NbCrGe [P3m1, trigonal] | SevenNet-l3i5 (machine-learned potential) (remark: doubtful: it relaxed to a cell whose proportions differ from the given one's by over 8%) | ΔEf 0.13 eV per atom
ScGaN2 [R-3m, rhombohedral], biaxially strained by +1% in the (10-10) plane | PW91 | calculated electronic band gap 1.48 eV
VMoSSeTe2 [P3m1, trigonal], at 0.5 GPa | PBE+D3(BJ) | relative change in volume ΔV/V0 -1.006 %
Al5P4As [I-4, tetragonal], (001) in-plane biaxial strain of -3%, no out-of-plane cell relaxation | PBE | directionally averaged hole effective mass (harmonic mean) 0.347 m_e
Nb8As3P5 [Cm, monoclinic], (001) in-plane biaxial strain of +3%, no out-of-plane cell relaxation | r2SCAN | energy relative to the unstrained structure 36.02 meV per atom | average in-plane stress (tensile positive) 10.89 GPa
Ti2SSe3, two-dimensional (2D) nanosheet | PBE | mean nearest-neighbour (NN) spacing 2.486 angstrom | thickness between the outermost atoms 3.199 angstrom | unit-cell parameter a 3.507 angstrom | b lattice parameter 12.15 angstrom | average Ti-site bond length (6 nearest neighbors) 2.531 angstrom
Sc7InN8 [C2/m], +2.25% uniaxial strain along [010] | PBE | unit-cell parameter a 10.12 angstrom | b lattice parameter 4.641 angstrom | lattice constant c 9.041 angstrom | mass per unit volume 4.736 g/cm³ | mean nearest-neighbour (NN) spacing 2.229 angstrom | shortest Sc–neighbor distance in the first coordination shell 2.189 angstrom
ZrTiCu2 [Amm2, orthorhombic], biaxially strained by -0.8% in the (100) plane | PBEsol | calculated electronic band gap 0.00 eV
BaSrMn2O6 [P-6m2, hexagonal], ISPIN = 1 | MS2 (remark: doubtful: it includes the strain energy of another functional's geometry) | total energy relative to the ferromagnetically initialized calculation 1357 meV per Mn atom
TaNb3S8 [Cmmm, orthorhombic] | MACE-MPA-0 (machine-learned potential) | atomic volume 20.4 Å³/atom
Cs2YAgCl6 [Fm-3m], +1% biaxial strain in the (001) plane | PET-OMAD-S (machine-learned potential) | atomic volume 29.8 Å³/atom
TiTaSeTe3 [P3m1, trigonal] | r2SCAN (remark: doubtful: it includes the strain energy of another functional's geometry) | ΔEf -0.67 eV per atom
Mg2Cu [P6_222, hexagonal], uniaxially strained by +2% along [1-100] | PBEsol | D(E) averaged from about 0.4 eV below to about 0.4 eV above EF 0.330 states/eV per atom | energy relative to the unstrained structure 1.345 meV per atom | axial stress under uniaxial loading (tensile positive) 1.407 GPa
Si3GeSn2 [Imm2, orthorhombic] | PBEsol | unit-cell parameter a 4.115 angstrom | b lattice parameter 4.130 angstrom | lattice constant c 17.57 angstrom | mass per unit volume 4.385 g/cm³ | mean nearest-neighbour (NN) spacing 2.496 angstrom
TiNb3Cu6Al2 [P-3m1, trigonal], constrained to the TiNb3Ru6Al2 lattice | PBE | D(E) averaged from about 0.4 eV below to about 0.4 eV above EF 0.768 states/eV per atom
InZnSiN3 [Cc, monoclinic], (001) in-plane biaxial strain of +2.4%, no out-of-plane cell relaxation | GW (G₀W₀@PBE) | calculated electronic band gap 2.34 eV